hybrid DFT (HSE06) predicts that the (01-12) surface of rhombohedral CaMnO$_{6}$Sr$_{3}$ in R-3c (terminated by a half-occupied layer of SrCa over O, from the bulk band edges) has an ionization energy of 3.28 eV. DFT (r2SCAN) predicts that a neutral missing iron atom (V$_{\mathrm{Fe}}$) in monoclinic Fe$_{3}$Ga$_{4}$ in C2/m (4i, frac. coords. 0.49 0 0.31, μ_Fe at the Fe-rich limit) has a formation energy of 0.68 eV. DFT (r2SCAN) gives the (100) surface of YbCu in Pnma (ending in Cu over Yb) a tensile surface stress averaged over directions of 0.4 N/m. DD-RSH-CAM gives silicon-site yttrium (Y$_{\mathrm{Si}}$) in alpha-N$_{4}$Si$_{3}$ (6c position, (x, y, z) = (0.08, 0.51, 0)) a zero phonon line (electron capture at charge 0) of 5.16 eV, a relaxation energy (electron capture at charge 0) of 2.02 eV, an emission peak if radiative (electron capture at charge 0) of 3.15 eV and an emission width at 300 K (electron capture at charge 0) of 0.92 eV.